## Ge dangling bond bonded to two O atoms and one Ge atom near the interface between GeO2 and Ge(001) in model 2, 1.1 Å into the amorphous GeO2 from interface 1, total charge +1, reaction: Ge-H + H on an anion → bare Ge + H2
DFT-HSE06 results
remark: one path at one site in one model; the bonds that change differ from those named; not checked against measurements
initial-state energy E_IS referenced to an isolated neutral DB, H2(g) and a hole at the germanium valence band edge: -1.52 eV
transition-state energy relative to the isolated neutral dangling bond, gas-phase H2 and a hole at the Ge valence-band maximum: 0.01 eV
energy of the final state with respect to the bare neutral dangling bond, a free H2 molecule and a hole at the germanium valence band maximum: -0.56 eV

## a Si dangling bond (backed by two O and one Ge) near the interface of SiO2 on Ge(001), 1.1 Å into the amorphous SiO2 from interface 2, total charge +1, reaction: Si-H + H in a bond of the channel → bare Si + H2
DFT-r2SCAN results
remark: one path at one site in one model; the bonds that change differ from those named; the same calculation in HSE06 missed its lab check
initial-state energy E_IS referenced to an isolated neutral DB, H2(g) and a hole at the germanium valence band edge: -0.59 eV
energy of the final state with respect to the bare neutral dangling bond, a free H2 molecule and a hole at the germanium valence band maximum: -1.04 eV